{"formula": "TaNb₂Au₆Pb₃", "sg": "Cmmm", "case": "on the lattice of TaNb2Au6Ga3", "xc": "HSEsol", "density of states within about 0.4 eV of the Fermi energy [states/eV per atom]": 0.371}
{"formula": "CdInAlTe₄", "sg": "I4̄", "xc": "DFT-r2SCAN", "frequency of the lowest Γ-point optical mode (negative values denote imaginary frequencies) [cm-1]": 50.02, "lattice thermal conductivity at room temperature, averaged over x, y and z [W m-1 K-1]": 3.386, "lattice thermal conductivity κ⊥ (normal to c) at room temperature [W m-1 K-1]": 3.065, "lattice thermal conductivity κL along c at room temperature [W m-1 K-1]": 4.027, "average κL at room temperature (isotopically pure) [W m-1 K-1]": 3.431}